Sr$_{4}$CdTl$_{3}$ (space group I4/mmm, no. 139) was studied in r²SCAN, where its average QTAIM charge of Sr equals 1.29 e, its average QTAIM charge of Cd equals -1.09 e and its average QTAIM charge of Tl equals -1.36 e.
KNaCuBr$_{3}$ (space group P2$_{1}$/m, no. 11) was studied in r2SCAN+rVV10, where its average QTAIM charge of K equals 0.84 e, its average QTAIM charge of Na equals 0.87 e, its average QTAIM charge of Cu equals 0.47 e and its average QTAIM charge of Br equals -0.73 e.
Y$_{3}$Mg$_{3}$Au$_{2}$Ga (space group P$\bar{6}$2m, no. 189) was studied in r²SCAN, where its average QTAIM charge of Y equals 1.63 e, its average QTAIM charge of Mg equals 1.36 e, its average QTAIM charge of Au equals -2.91 e and its average QTAIM charge of Ga equals -3.16 e.
C12H5N5O2S6 (space group P-1) was studied in r2SCAN+rVV10, where its average QTAIM charge of C equals 0.11 e, its average QTAIM charge of H equals 0.16 e, its average QTAIM charge of O equals -0.51 e, its average QTAIM charge of N equals -1.00 e and its average QTAIM charge of S equals 0.66 e.